Relaxed structures from a DFT study of Si2Cl6 adsorbed on bare Al(111)

They can include metastable forms and reference structures, such as a clean host or a free molecule. Learned potentials proposed many of the starting structures, and made any amorphous part.

A slab (Al64Cl6Si2), relaxed in r2SCAN+rVV10 with the first 32 atoms held:
72
Lattice="11.281 0 0 -5.6405 9.7697 0 0 0 28" pbc="T T F"
Al 0 1.628 5
Al 2.82 1.628 5
Al 5.641 1.628 5
Al 8.461 1.628 5
Al -1.41 4.071 5
Al 1.41 4.071 5
Al 4.23 4.071 5
Al 7.051 4.071 5
Al -2.82 6.513 5
Al 0 6.513 5
Al 2.82 6.513 5
Al 5.641 6.513 5
Al -4.23 8.956 5
Al -1.41 8.956 5
Al 1.41 8.956 5
Al 4.23 8.956 5
Al 1.41 0.814 7.303
Al 4.23 0.814 7.303
Al 7.051 0.814 7.303
Al 9.871 0.814 7.303
Al 0 3.257 7.303
Al 2.82 3.257 7.303
Al 5.641 3.257 7.303
Al 8.461 3.257 7.303
Al -1.41 5.699 7.303
Al 1.41 5.699 7.303
Al 4.23 5.699 7.303
Al 7.051 5.699 7.303
Al -2.82 8.141 7.303
Al 0 8.141 7.303
Al 2.82 8.141 7.303
Al 5.641 8.141 7.303
Al 2.806 0.011 9.603
Al 5.629 0.007 9.607
Al 8.459 0.023 9.639
Al 11.277 0.004 9.609
Al 4.214 2.45 9.602
Al 7.057 2.437 9.609
Al 1.396 2.451 9.608
Al 2.815 4.887 9.609
Al 5.616 4.898 9.594
Al 8.458 4.887 9.597
Al -1.402 7.325 9.609
Al 1.389 7.317 9.639
Al 4.213 7.337 9.615
Al 7.027 7.342 9.595
Al 9.85 2.452 9.654
Al -0.019 4.899 9.655
Al 0.018 1.615 11.909
Al 2.814 1.632 11.929
Al 5.618 1.635 11.904
Al 1.431 4.062 11.909
Al 4.218 4.077 11.922
Al 7.02 4.091 11.866
Al -2.854 6.53 11.866
Al 2.821 6.514 11.929
Al 5.618 6.526 11.92
Al -4.242 8.964 11.922
Al -1.427 8.972 11.904
Al 1.389 8.968 11.927
Al 4.23 8.955 11.929
Al -1.426 4.08 11.999
Al 8.434 1.622 12.194
Al -0.008 6.539 12.194
Cl 8.584 1.875 14.494
Si -1.434 4.086 14.49
Cl -0.15 6.282 14.495
Cl 6.296 4.258 15.507
Cl -3.358 7.075 15.505
Cl 0.013 3.248 15.714
Si 8.153 5.064 15.869
Cl -2.693 4.813 17.842

A slab (Al64Cl6Si2), relaxed in r2SCAN+rVV10 with the first 32 atoms held:
72
Lattice="11.281 0 0 -5.6405 9.7697 0 0 0 28" pbc="T T F"
Al 0 1.628 5
Al 2.82 1.628 5
Al 5.641 1.628 5
Al 8.461 1.628 5
Al -1.41 4.071 5
Al 1.41 4.071 5
Al 4.23 4.071 5
Al 7.051 4.071 5
Al -2.82 6.513 5
Al 0 6.513 5
Al 2.82 6.513 5
Al 5.641 6.513 5
Al -4.23 8.956 5
Al -1.41 8.956 5
Al 1.41 8.956 5
Al 4.23 8.956 5
Al 1.41 0.814 7.303
Al 4.23 0.814 7.303
Al 7.051 0.814 7.303
Al 9.871 0.814 7.303
Al 0 3.257 7.303
Al 2.82 3.257 7.303
Al 5.641 3.257 7.303
Al 8.461 3.257 7.303
Al -1.41 5.699 7.303
Al 1.41 5.699 7.303
Al 4.23 5.699 7.303
Al 7.051 5.699 7.303
Al -2.82 8.141 7.303
Al 0 8.141 7.303
Al 2.82 8.141 7.303
Al 5.641 8.141 7.303
Al 2.803 0.007 9.588
Al 11.27 0.006 9.599
Al 7.041 2.445 9.598
Al 9.867 2.441 9.611
Al 1.398 2.452 9.608
Al 4.209 2.453 9.595
Al -2.828 4.912 9.611
Al 0.009 4.905 9.622
Al 2.795 4.894 9.621
Al 5.613 4.893 9.587
Al -4.224 7.328 9.604
Al 4.211 7.332 9.593
Al -0.002 9.762 9.607
Al 2.797 9.756 9.623
Al -1.422 7.306 9.678
Al 1.372 7.351 9.656
Al -0.004 1.638 11.932
Al 5.626 1.641 11.899
Al 2.793 1.653 11.901
Al 8.457 1.652 11.916
Al -1.409 4.068 11.893
Al 4.202 4.073 11.921
Al 7.011 4.062 11.869
Al 2.806 6.498 11.91
Al 5.601 6.513 11.89
Al -4.251 8.974 11.897
Al -1.446 8.994 11.882
Al 4.245 8.959 11.887
Al 1.399 4.078 11.962
Al -2.892 6.502 12.124
Al -0.033 6.523 12.08
Al 1.443 9.007 12.125
Cl -2.756 6.274 14.437
Si -0.513 7.359 14.45
Cl 1.571 8.69 14.438
Cl 4.928 1.27 15.32
Cl -3.557 9.471 15.269
Si -1.548 9.181 15.654
Cl 0.191 6.09 15.944
Cl -1.38 8.814 17.653

A slab (Al64Cl6Si2), relaxed in r2SCAN+rVV10 with the first 32 atoms held:
72
Lattice="11.281 0 0 -5.6405 9.7697 0 0 0 28" pbc="T T F"
Al 0 1.628 5
Al 2.82 1.628 5
Al 5.641 1.628 5
Al 8.461 1.628 5
Al -1.41 4.071 5
Al 1.41 4.071 5
Al 4.23 4.071 5
Al 7.051 4.071 5
Al -2.82 6.513 5
Al 0 6.513 5
Al 2.82 6.513 5
Al 5.641 6.513 5
Al -4.23 8.956 5
Al -1.41 8.956 5
Al 1.41 8.956 5
Al 4.23 8.956 5
Al 1.41 0.814 7.303
Al 4.23 0.814 7.303
Al 7.051 0.814 7.303
Al 9.871 0.814 7.303
Al 0 3.257 7.303
Al 2.82 3.257 7.303
Al 5.641 3.257 7.303
Al 8.461 3.257 7.303
Al -1.41 5.699 7.303
Al 1.41 5.699 7.303
Al 4.23 5.699 7.303
Al 7.051 5.699 7.303
Al -2.82 8.141 7.303
Al 0 8.141 7.303
Al 2.82 8.141 7.303
Al 5.641 8.141 7.303
Al 2.804 0.01 9.627
Al 5.627 0.012 9.617
Al 8.449 0.006 9.622
Al 11.268 0.005 9.626
Al 1.401 2.446 9.617
Al 9.857 2.447 9.611
Al 4.216 2.451 9.629
Al 7.034 2.451 9.62
Al -0.012 4.892 9.607
Al 2.812 4.892 9.619
Al 5.624 4.894 9.628
Al 8.443 4.893 9.61
Al -1.425 7.338 9.608
Al 1.401 7.337 9.614
Al 4.219 7.335 9.628
Al 7.033 7.338 9.622
Al -0.017 1.638 11.944
Al 8.44 1.638 11.937
Al -1.429 4.084 11.925
Al 1.392 4.079 11.928
Al 7.03 4.081 11.949
Al -2.84 6.526 11.926
Al -0.018 6.522 11.926
Al -1.43 8.969 11.941
Al 1.391 8.966 11.941
Al 2.8 1.64 11.966
Al 5.62 1.639 11.956
Al 4.21 4.082 11.968
Al 2.801 6.523 11.952
Al 5.621 6.524 11.964
Al -4.25 8.967 11.965
Al 4.211 8.966 11.959
Cl -1.538 2.873 15.623
Cl 1.42 4.385 15.6
Cl -3.235 6.21 15.589
Cl -0.28 7.726 15.622
Si -0.371 4.252 16.562
Si -1.449 6.347 16.559
Cl -0.053 3.653 18.479
Cl -1.784 6.945 18.474

A slab (Al64Cl6Si2), relaxed in r2SCAN+rVV10 with the first 32 atoms held:
72
Lattice="11.281 0 0 -5.6405 9.7697 0 0 0 28" pbc="T T F"
Al 0 1.628 5
Al 2.82 1.628 5
Al 5.641 1.628 5
Al 8.461 1.628 5
Al -1.41 4.071 5
Al 1.41 4.071 5
Al 4.23 4.071 5
Al 7.051 4.071 5
Al -2.82 6.513 5
Al 0 6.513 5
Al 2.82 6.513 5
Al 5.641 6.513 5
Al -4.23 8.956 5
Al -1.41 8.956 5
Al 1.41 8.956 5
Al 4.23 8.956 5
Al 1.41 0.814 7.303
Al 4.23 0.814 7.303
Al 7.051 0.814 7.303
Al 9.871 0.814 7.303
Al 0 3.257 7.303
Al 2.82 3.257 7.303
Al 5.641 3.257 7.303
Al 8.461 3.257 7.303
Al -1.41 5.699 7.303
Al 1.41 5.699 7.303
Al 4.23 5.699 7.303
Al 7.051 5.699 7.303
Al -2.82 8.141 7.303
Al 0 8.141 7.303
Al 2.82 8.141 7.303
Al 5.641 8.141 7.303
Al 5.627 0.015 9.604
Al 8.456 0.014 9.594
Al 1.385 2.434 9.615
Al 4.224 2.445 9.607
Al -1.4 2.453 9.64
Al 7.036 2.451 9.609
Al -0.029 4.884 9.598
Al 2.816 4.892 9.606
Al 5.639 4.889 9.611
Al 8.453 4.882 9.613
Al -1.424 7.335 9.594
Al 1.4 7.336 9.6
Al 4.224 7.332 9.603
Al -4.243 7.362 9.629
Al -2.855 9.759 9.629
Al 0.018 0.014 9.657
Al 2.813 1.635 11.892
Al 5.624 1.635 11.949
Al 8.418 1.63 11.889
Al 1.404 4.09 11.879
Al 4.215 4.074 11.932
Al 7.021 4.074 11.928
Al -2.826 6.52 11.901
Al -0.01 6.528 11.893
Al 2.802 6.516 11.92
Al 5.613 6.514 11.907
Al 4.205 8.945 11.895
Al -1.413 8.96 11.903
Al 1.393 8.961 11.906
Al -1.437 4.106 12.036
Al -0.012 1.634 12.075
Al -4.231 8.944 12.296
Si -0.138 2.075 14.535
Cl -4.197 8.962 14.504
Cl -1.342 3.903 14.632
Cl 3.534 8.857 15.271
Cl 1.612 2.701 15.461
Si 9.997 0.759 16.158
Cl 8.422 1.784 16.966
Cl -0.072 0.152 17.673

A slab (Al64Cl6Si2), relaxed in rev-vdW-DF2 with the first 32 atoms held:
72
Lattice="11.4311 0 0 -5.7155 9.8996 0 0 0 28.3724" pbc="T T F"
Al 0 1.65 5.066
Al 2.857 1.65 5.066
Al 5.716 1.65 5.066
Al 8.573 1.65 5.066
Al -1.429 4.125 5.066
Al 1.429 4.125 5.066
Al 4.286 4.125 5.066
Al 7.145 4.125 5.066
Al -2.857 6.6 5.066
Al 0 6.6 5.066
Al 2.857 6.6 5.066
Al 5.716 6.6 5.066
Al -4.286 9.075 5.066
Al -1.429 9.075 5.066
Al 1.429 9.075 5.066
Al 4.286 9.075 5.066
Al 1.429 0.825 7.4
Al 4.286 0.825 7.4
Al 7.145 0.825 7.4
Al 10.002 0.825 7.4
Al 0 3.3 7.4
Al 2.858 3.3 7.4
Al 5.716 3.3 7.4
Al 8.573 3.3 7.4
Al -1.429 5.775 7.4
Al 1.429 5.775 7.4
Al 4.286 5.775 7.4
Al 7.145 5.775 7.4
Al -2.857 8.249 7.4
Al 0 8.249 7.4
Al 2.858 8.249 7.4
Al 5.716 8.249 7.4
Al 2.857 0.005 9.727
Al 1.428 2.476 9.74
Al 4.282 2.473 9.727
Al 7.165 2.456 9.725
Al -2.843 4.941 9.715
Al 2.866 4.944 9.744
Al 5.702 4.956 9.716
Al -1.402 7.416 9.726
Al 7.132 7.433 9.716
Al -5.706 9.895 9.744
Al 0.007 9.896 9.742
Al 8.587 0.015 9.773
Al 9.995 2.472 9.78
Al -0.001 4.957 9.781
Al 1.423 7.405 9.773
Al 4.278 7.43 9.751
Al 7.152 4.123 12.013
Al -2.852 6.595 12.013
Al 0.042 1.621 12.092
Al 2.884 1.635 12.098
Al 5.727 1.641 12.064
Al 1.475 4.103 12.092
Al 4.304 4.113 12.081
Al 2.878 6.586 12.115
Al 5.722 6.596 12.077
Al -4.268 9.065 12.081
Al -1.415 9.069 12.064
Al 1.435 9.071 12.114
Al 4.308 9.064 12.115
Al -1.41 4.114 12.155
Al 8.571 1.628 12.38
Al 0.018 6.612 12.38
Cl 8.706 1.908 14.687
Si -1.455 4.142 14.666
Cl -0.157 6.355 14.687
Cl 6.356 4.34 15.555
Cl -3.438 7.176 15.556
Cl -0.045 3.326 15.978
Si 8.221 5.154 15.976
Cl 8.558 4.959 17.989

A slab (Al64Cl6Si2), relaxed in vdW-DF2 with the first 32 atoms held:
72
Lattice="11.5698 0 0 -5.7849 10.0198 0 0 0 28.7168" pbc="T T F"
Al 0 1.67 5.128
Al 2.892 1.67 5.128
Al 5.785 1.67 5.128
Al 8.678 1.67 5.128
Al -1.446 4.175 5.128
Al 1.446 4.175 5.128
Al 4.338 4.175 5.128
Al 7.231 4.175 5.128
Al -2.892 6.68 5.128
Al 0 6.68 5.128
Al 2.892 6.68 5.128
Al 5.785 6.68 5.128
Al -4.338 9.185 5.128
Al -1.446 9.185 5.128
Al 1.446 9.185 5.128
Al 4.338 9.185 5.128
Al 1.446 0.835 7.49
Al 4.338 0.835 7.49
Al 7.231 0.835 7.49
Al 10.124 0.835 7.49
Al 0 3.34 7.49
Al 2.892 3.34 7.49
Al 5.785 3.34 7.49
Al 8.678 3.34 7.49
Al -1.446 5.845 7.49
Al 1.446 5.845 7.49
Al 4.338 5.845 7.49
Al 7.231 5.845 7.49
Al -2.892 8.349 7.49
Al 0 8.349 7.49
Al 2.892 8.349 7.49
Al 5.785 8.349 7.49
Al 7.268 2.475 9.843
Al 5.792 5.006 9.832
Al -4.332 7.51 9.832
Al -1.402 7.498 9.843
Al 8.701 0.016 9.877
Al -1.443 2.504 9.88
Al 1.461 2.497 9.86
Al 4.342 2.504 9.85
Al -2.836 4.978 9.852
Al 0.002 5.008 9.88
Al 2.915 5.003 9.868
Al 1.445 7.486 9.877
Al 4.346 7.511 9.863
Al -5.768 10.004 9.868
Al -2.89 10.017 9.85
Al 0.015 10.011 9.891
Al 0.025 1.624 12.246
Al 5.821 1.658 12.248
Al 7.332 4.103 12.182
Al 1.498 4.176 12.246
Al 4.4 4.154 12.231
Al -2.779 6.628 12.182
Al 5.867 6.632 12.225
Al -4.29 9.143 12.231
Al -1.418 9.16 12.248
Al 2.92 1.654 12.257
Al 2.948 6.657 12.271
Al 4.386 9.148 12.272
Al 1.474 9.169 12.277
Al -1.358 4.124 12.59
Al 8.677 1.572 12.89
Al 0.084 6.729 12.889
Cl 8.793 1.766 15.188
Si -1.443 4.175 15.217
Cl -0.024 6.531 15.188
Cl 6.44 4.386 15.995
Cl -3.469 7.261 15.994
Si 8.305 5.226 16.495
Cl -0.075 3.383 16.613
Cl 8.553 5.083 18.55

A slab (Al64Cl6Si2), relaxed in rev-vdW-DF2 with the first 32 atoms held:
72
Lattice="11.4311 0 0 -5.7155 9.8996 0 0 0 28.3724" pbc="T T F"
Al 0 1.65 5.066
Al 2.857 1.65 5.066
Al 5.716 1.65 5.066
Al 8.573 1.65 5.066
Al -1.429 4.125 5.066
Al 1.429 4.125 5.066
Al 4.286 4.125 5.066
Al 7.145 4.125 5.066
Al -2.857 6.6 5.066
Al 0 6.6 5.066
Al 2.857 6.6 5.066
Al 5.716 6.6 5.066
Al -4.286 9.075 5.066
Al -1.429 9.075 5.066
Al 1.429 9.075 5.066
Al 4.286 9.075 5.066
Al 1.429 0.825 7.4
Al 4.286 0.825 7.4
Al 7.145 0.825 7.4
Al 10.002 0.825 7.4
Al 0 3.3 7.4
Al 2.858 3.3 7.4
Al 5.716 3.3 7.4
Al 8.573 3.3 7.4
Al -1.429 5.775 7.4
Al 1.429 5.775 7.4
Al 4.286 5.775 7.4
Al 7.145 5.775 7.4
Al -2.857 8.249 7.4
Al 0 8.249 7.4
Al 2.858 8.249 7.4
Al 5.716 8.249 7.4
Al 5.711 0.005 9.722
Al 8.585 0.002 9.718
Al 4.288 2.473 9.745
Al 7.145 2.477 9.725
Al -2.852 4.938 9.726
Al -0.01 4.938 9.724
Al 5.725 4.945 9.748
Al -1.426 7.423 9.713
Al 1.436 7.423 9.732
Al 4.296 7.418 9.743
Al 0.031 0.006 9.771
Al -1.4 2.475 9.753
Al 1.419 2.454 9.753
Al 2.87 4.947 9.752
Al -4.288 7.457 9.753
Al -2.885 9.879 9.756
Al 8.573 1.633 12.037
Al -2.835 6.589 12.045
Al 2.866 1.628 12.083
Al 5.725 1.635 12.093
Al 1.445 4.122 12.064
Al 4.294 4.106 12.133
Al 7.146 4.109 12.089
Al 0.018 6.598 12.054
Al 2.868 6.585 12.112
Al 5.722 6.586 12.085
Al 4.307 9.047 12.071
Al -1.41 9.06 12.056
Al 1.448 9.063 12.067
Al -1.426 4.138 12.172
Al 0.033 1.621 12.252
Al -4.255 9.038 12.534
Si -0.278 2.048 14.705
Cl -4.114 8.934 14.729
Cl -1.318 3.989 14.808
Cl 3.823 8.703 15.547
Cl 7.658 1.507 15.613
Cl 1.376 2.429 15.916
Si 9.577 0.82 16.026
Cl 9.899 0.992 18.043

A slab (Al64Cl6Si2), relaxed in vdW-DF2 with the first 32 atoms held:
72
Lattice="11.5698 0 0 -5.7849 10.0198 0 0 0 28.7168" pbc="T T F"
Al 0 1.67 5.128
Al 2.892 1.67 5.128
Al 5.785 1.67 5.128
Al 8.678 1.67 5.128
Al -1.446 4.175 5.128
Al 1.446 4.175 5.128
Al 4.338 4.175 5.128
Al 7.231 4.175 5.128
Al -2.892 6.68 5.128
Al 0 6.68 5.128
Al 2.892 6.68 5.128
Al 5.785 6.68 5.128
Al -4.338 9.185 5.128
Al -1.446 9.185 5.128
Al 1.446 9.185 5.128
Al 4.338 9.185 5.128
Al 1.446 0.835 7.49
Al 4.338 0.835 7.49
Al 7.231 0.835 7.49
Al 10.124 0.835 7.49
Al 0 3.34 7.49
Al 2.892 3.34 7.49
Al 5.785 3.34 7.49
Al 8.678 3.34 7.49
Al -1.446 5.845 7.49
Al 1.446 5.845 7.49
Al 4.338 5.845 7.49
Al 7.231 5.845 7.49
Al -2.892 8.349 7.49
Al 0 8.349 7.49
Al 2.892 8.349 7.49
Al 5.785 8.349 7.49
Al -1.404 2.479 9.819
Al 7.244 2.502 9.829
Al -2.876 5.001 9.82
Al -4.319 7.544 9.844
Al -1.425 7.521 9.849
Al 0.001 10.017 9.844
Al 2.916 10.015 9.847
Al 0.034 0.009 9.855
Al 1.432 2.46 9.891
Al 4.336 2.487 9.868
Al 0.024 5.005 9.851
Al 2.918 4.997 9.9
Al 5.804 4.991 9.871
Al 1.47 7.513 9.876
Al 4.375 7.504 9.905
Al -2.914 9.998 9.871
Al 5.794 1.626 12.233
Al 8.741 1.659 12.169
Al 7.258 4.133 12.221
Al -1.418 4.159 12.185
Al -2.843 6.652 12.196
Al 0.057 6.677 12.248
Al -1.458 9.156 12.237
Al 1.515 9.182 12.246
Al 2.765 1.526 12.311
Al 1.441 4.116 12.266
Al 4.331 4.097 12.314
Al 2.95 6.66 12.335
Al 5.858 6.663 12.255
Al 4.494 9.202 12.278
Al -0.019 1.639 12.985
Al -4.259 9.01 13.25
Si -0.441 2.178 15.435
Cl -4.028 8.687 15.398
Cl -1.251 4.171 15.599
Cl 7.534 1.535 15.868
Cl 3.786 8.897 16.091
Si 9.426 0.916 16.575
Cl 1.253 2.172 16.687
Cl 9.436 1.106 18.638
